Computed values

Compound; Space group; Functional; Result
antipovite (Cu5O10P2); -; DFT (r2SCAN); "electron effective mass at 7° from the b axis 6.7 m_e; electron effective mass at 8° from the normal to the bc plane 11 m_e"
CuNi3; C2/m; DFT (r2SCAN); incompressibility 204 GPa